DFT results

Crystal & Symmetry & Theory & Remark & Result \\
\hline
Pt$_2$IrV & P4/mmm, no. 123 & DFT (r2SCAN) & - & first-neighbor distance r(Pt–Pt) 2.71 angstrom; d$_{NN}$(V–Ir) 2.71 angstrom \\
InZn$_5$Ag$_7$ & Imm2, no. 44 & DFT (r2SCAN) & - & DOS(E$_F$) 0.26 per eV per atom \\
Ba$_4$Te$_3$F$_2$ & C2/m, no. 12 & r2SCAN+rVV10 & - & mean Bader charge on barium atoms 1.47 e; mean Bader charge on tellurium atoms -1.39 e; mean Bader charge on fluorine atoms -0.87 e \\
Ta2Zn3Al3 & Pmmm & DFT (r2SCAN) & - & d$_{NN}$(Ta–Al) 2.75 angstrom; d$_{NN}$(Zn–Al) 2.76 angstrom; first-neighbor distance r(Zn–Zn) 2.76 angstrom \\
titanite (TiCaSiO$_5$) & C2/c, no. 15 & DFT (r2SCAN) & - & Ti quadrupolar coupling magnitude 53.3 MHz; max. NQR freq. (Ti) 11.3 MHz; electric field gradient V$_{zz}$ at Si 0.71 ×10²¹ V/m²; quadrupole asymmetry parameter for silicon 0.97 \\
Au$_4$MgBa$_2$Ge$_3$ & P-4m2, no. 115 & DFT (r2SCAN) & - & modulus of elasticity in shear 27.3 GPa; Young's modulus E 72.1 GPa; Poisson coefficient 0.32; theoretical density 9.39 g/cc; bulk modulus 68.1 GPa; A^U 0.56 \\
YNa$_3$Br$_6$ & P2$_1$/c, no. 14 & r2SCAN+rVV10 & - & bandgap pressure coefficient α$_P$ -26.7 meV/GPa; calculated derivative of the band gap with respect to ln V 0.56 eV; calculated logarithmic volume derivative of the minimum direct bandgap 0.68 eV; bulk modulus 21.0 GPa \\
Cd$_3$YCs$_2$F$_{12}$ & R-3m, no. 166 & DFT (r2SCAN) & - & electric field gradient V$_{zz}$ at Cd 4.36 ×10²¹ V/m²; quadrupole asymmetry parameter for cadmium 0.30 \\
Au$_7$Cu & Fm-3m, no. 225 & DFT (r2SCAN) & - & CIE L* 80; colour parameter a* 13; b* value 12; colour coordinate C* (CIELAB) 18 \\
Al$_6$Tc & Cmcm, no. 63 & DFT (r2SCAN) & - & volume per atom 15.9 Å^3/atom \\
ZrCo2Ni & Cmcm & DFT (r2SCAN) & - & electric field gradient V$_{zz}$ at Zr -4.35 ×10²¹ V/m²; quadrupole asymmetry parameter for zirconium 0.97; Zr quadrupolar coupling magnitude 18.5 MHz; max. NQR freq. (Zr) 4.92 MHz; electric field gradient V$_{zz}$ at Co -1.24 ×10²¹ V/m²; quadrupole asymmetry parameter for cobalt 0.85 \\
In$_4$Cu$_2$Sr$_3$ & C2/m, no. 12 & DFT (r2SCAN) & - & mean Sr Bader volume 20.5 Å3; mean Cu Bader volume 25.4 Å3; mean In Bader volume 33.2 Å3 \\
CrRaS$_2$ & P4/nmm, no. 129 & r2SCAN+rVV10 & - & mean Bader charge on radium atoms 1.51 e; mean Bader charge on chromium atoms 1.13 e; mean Bader charge on sulfur atoms -1.32 e \\
In$_4$IrRhBa$_2$ & Amm2, no. 38 & DFT (r2SCAN) & - & spectral width of the indefinite-permittivity range 0.00 eV; mean imaginary part of the interband dielectric function from 800 to 2500 nm 31 \\
BiCoSe2 & R-3m & DFT (r2SCAN) & - & d$_{NN}$(Co–Se) 2.38 angstrom; d$_{NN}$(Bi–Se) 2.95 angstrom \\
PbSe$_2$ & Pnnm, no. 58 & r2SCAN+rVV10 & elastically unstable & stiffness matrix element C$_{11}$ 48.7 GPa; stiffness matrix element C$_{12}$ 42.6 GPa; stiffness matrix element C$_{13}$ 25.7 GPa; stiffness matrix element C$_{22}$ 87.7 GPa; stiffness matrix element C$_{23}$ 31.3 GPa; stiffness matrix element C$_{33}$ 39.4 GPa \\
Sn$_2$FeSc$_8$ & Immm, no. 71 & DFT (r2SCAN) & - & magnetic moment 0.42 Bohr magnetons per atom \\
C$_4$H$_{10}$INO & P2$_1$/c, no. 14 & hybrid DFT (HSE06) & - & calculated minimum vertical gap between the valence and conduction bands 5.61 eV; bandgap calculated with spin–orbit coupling (SOC) 5.38 eV; calculated minimum direct band gap with spin-orbit coupling 5.38 eV \\
Cr$_2$Cs$_3$O$_8$H & C2/c, no. 15 & DFT (r2SCAN) & - & electric field gradient V$_{zz}$ at Cr 2.21 ×10²¹ V/m²; quadrupole asymmetry parameter for chromium 0.03; Cr quadrupolar coupling magnitude 8.01 MHz; max. NQR freq. (Cr) 4.00 MHz; electric field gradient V$_{zz}$ at H 0.51 ×10²¹ V/m²; quadrupole asymmetry parameter for hydrogen 0.23 \\
BaAs$_2$F$_{12}$ & P1, no. 1 & r2SCAN+rVV10 shifted to the HSE06 gap & - & refractive index extrapolated to infinite wavelength 1.44; electronic dielectric constant 2.08; refractive index at a wavelength of 589 nm 1.45; Δn(λ → ∞) 0.007; Δn at 589 nm 0.007; ν$_d$ 100 \\
AlCu$_6$Ba$_{12}$ & Im-3, no. 204 & DFT (r2SCAN) & - & first-neighbor distance r(Cu–Cu) 2.43 angstrom; d$_{NN}$(Ba–Cu) 3.31 angstrom; d$_{NN}$(Ba–Al) 4.05 angstrom \\
SrAg2 & Imma & DFT (r2SCAN) & - & stiffness matrix element C$_{44}$ 17.8 GPa; stiffness matrix element C$_{55}$ 23.4 GPa; stiffness matrix element C$_{66}$ 15.3 GPa \\
MnSb2O6Se & C2/c & r2SCAN+U & - & electron density-of-states effective mass 1.7 m₀; 300 K effective density of conduction-band states N$_C$ 5.6e+19 per cm³; gap to the next-higher conduction band in the same spin channel 0.00 eV; valence-band hole effective mass 15 m₀; m$_{dh}$* 14 m₀; valence band effective density of states N$_v$ at room temperature 1.3e+21 per cm³ \\
CuLaBaO$_4$ & I4mm, no. 107 & DFT (r2SCAN) & - & bulk elastic modulus 125 GPa \\
ordered Ba$_{0.5}$Sr$_{0.5}$S & P4/mmm, no. 123 & r2SCAN+rVV10 & - & n(Ba 5p) per atom summed over filled states 6.0; DOS-weighted average of E − E$_{VBM}$ over occupied Ba 5p states -11.24 eV; n(S 3p) per atom summed over filled states 5.5; DOS-weighted average of E − E$_{VBM}$ over occupied S 3p states -0.95 eV \\
Cu$_4$Ni$_3$Mn & C2/m, no. 12 & DFT (r2SCAN) & - & mean Bader charge on manganese atoms 0.60 e; mean Bader charge on nickel atoms -0.21 e; mean Bader charge on copper atoms 0.01 e \\
TiNa$_2$Cs$_3$P$_3$ & Cmce, no. 64 & r2SCAN+rVV10 & - & mean Bader charge on cesium atoms 0.69 e; mean Bader charge on sodium atoms 0.80 e; mean Bader charge on titanium atoms 1.56 e; mean Bader charge on phosphorus atoms -1.74 e \\
C$_{18}$H$_{16}$FN & P-1, no. 2 & r2SCAN+rVV10 & - & energy spacing of the two uppermost valence bands 0.08 eV \\
MnCaCs$_2$F$_6$ & Fm-3m, no. 225 & r2SCAN+U shifted to the HSE06 gap & - & refractive index extrapolated to infinite wavelength 1.54; electronic dielectric constant 2.37; refractive index at a wavelength of 589 nm 1.55; ν$_d$ 83; photon energy at which the direct absorption coefficient reaches 1 μm⁻¹ 7.53 eV; calculated optical absorption onset relative to E$_g$ 1.54 eV \\
Pt$_8$LaBaB$_2$ & P6/mmm, no. 191 & DFT (r2SCAN) & - & volume per atom 17.1 Å^3/atom \\
Ti2VPd & P4/mmm & DFT (r2SCAN) & - & volume per atom 15.4 Å^3/atom \\
TaRh$_2$Ge & Cmcm, no. 63 & DFT (r2SCAN) & - & product of resistivity and electron mean free path along the least favourable axis 46.5 ×10⁻¹⁶ Ω m² \\